Compound; Case; Functional; Remark; Barrier to permeation (highest point of the easiest path through the glass, relative to the free gas) [eV]; Barrier to diffusion (highest point of the easiest path through the glass, relative to the lowest site) [eV]
amorphous phase of GeSe2; one CO2 molecule, at the limiting aperture of a single model cell, centered 2.62 Å from the closest atom of the undeformed glass, with a nearest contact of 2.85 Å from diffusant O to network Se; r2SCAN on r2SCAN+rVV10 geometries; "not checked against measurements; a learned potential made the glass; the top is approximate, as no saddle converged"; 0.48; 0.57